First-principles data

Task: estimate the HSE06 + one-dimensional multiphonon theory result for the complex formed by antisite silicon on the nitrogen sublattice and boron replacing silicon in beta-Si3N4 (N site surrounded by 3 Si atoms averaging 1.73 Å away, m_tot(q = 0) = 0 μB, m_tot(q = -1) = 1 μB) (remark: the same atoms are lower as another defect; one charge is never the lowest (negative U); from an extrapolated curve; such values missed their lab check badly, and real capture can be far faster).
Answer: electron capture cross-section σn at 300 K via direct multiphonon emission, defect charge q = 0 before capture 3.6e-14 cm², electron capture cross-section σn at 150 K via direct multiphonon emission, defect charge q = 0 before capture 5.3e-14 cm², electron capture cross-section σn at 450 K via direct multiphonon emission, defect charge q = 0 before capture 2.7e-14 cm², nonradiative electron capture coefficient at 300 K, direct multiphonon emission, for a center initially in charge state 0 5e-07 cm³/s and local Arrhenius activation energy of the electron-capture cross-section σn at about 300 K, trap charge 0 before capture -0.02 eV

Q: What does r2SCAN give for the complex formed by zirconium replacing aluminum and yttrium replacing aluminum in corundum (Al2O3) (most favourable atomic arrangement for each defect charge) (remark: not checked against measurements)?
A: The relaxation volume ΔV_rel of the 0 charge state is 26.0 Å³.